First-principles data

formula; space group; case; theory; lattice constant a [Å]; lattice constant b [Å]; lattice constant c [Å]; density [g/cm³]; mean distance to the nearest neighbour [Å]; shortest distance from O to its first shell of neighbours [Å]
orthorhombic HfZrO4; Cmmm; (001) biaxial strain, ε = -3%; PBEsol; 6.623; 6.637; 3.290; 7.665; 2.036; 2.025